DFT results

We ran r²SCAN on Hg2BrI (space group I4mm, No. 107) (+2% isotropic strain within the (110) plane) and found that its calculated band gap is 2.15 eV.
As measured, CsBr (Pm-3m) has a band gap of 7.3 eV. When CsCl-type CsBr is calculated with LDA, the calculated band gap is 4.53 eV.
We ran PBE on an ultrathin sheet of BiSbI6 (uniaxially strained by +1% along a shortest lattice vector) and found that its calculated band gap is 2.31 eV.
In experiments on unstrained AgInTe2 (chalcopyrite, I-42d), the band gap is 0.96 eV. We ran PBEsol+D3 on AgInTe2 (space group P-4m2, No. 115) (strained +2.4% in shear between [001] and [110]) and found that its calculated band gap is 0.00 eV.
We ran PBE on SrAl2TiO6 (space group P4/mmm) and found that its calculated band gap is 0.37 eV.
When Si2GeN4 (space group P2_1/m, No. 11) (+1% axial strain in the [010] direction) is calculated with PBE+D3(BJ), the calculated band gap is 3.60 eV.
When CuAgInGaO4 (space group P3m1) is calculated with PBE, the calculated band gap is 0.00 eV.
We ran HSEsol on B3N2P (space group P-6m2) and found that its calculated band gap is 0.30 eV.